Computed values

We ran LAK on r2SCAN geometries on an O atom (bonded to 1 In and 3 Zn; 3.35 Å from the defect) at interstitial H (charge -1; as a hydroxyl; nearest metals Zn at 2.4 Å, Zn at 2.4 Å, Zn at 2.7 Å, Zn at 2.8 Å and Zn at 2.9 Å) in amorphous indium-zinc oxide (1:3 In:Zn) (remark: such values missed their lab check; a learned potential made the glass; it may ionize in a larger cell; metals trap two of the electrons, and in HSE06 such forms are almost never as stable as charge +1; includes a lasting rearrangement of the glass) and found that its C_Q (e²qQ/h) of ¹⁷O is 1.69 MHz.